Simulation summary

Formula	Case	Method	Remark	Bader charge of the reacting O atom at the transition state [e]	Bader charge of the reacting H atom at the transition state [e]	Bader charge of the reacting Ru atom at the transition state [e]	Bader charge of the reacting C atom at the transition state [e]
methylated amorphous SiO<sub>2</sub> as a model for SiOCH, with 2.8 Si–CH<sub>3</sub> nm⁻² and 1.4 OH nm⁻²	reaction O-H* + Ru(dmbd)(CO)3 → O-Ru(CO)3(dmbd·H)* (Ru(dmbd)(CO)3 = tricarbonyl(2,3-dimethylbutadiene)ruthenium), 1.45 nm² supercell	r2SCAN+rVV10	one patch of a glass that a learned potential made; the slab may have a lower form	-1.54	0.25	0.96	-0.20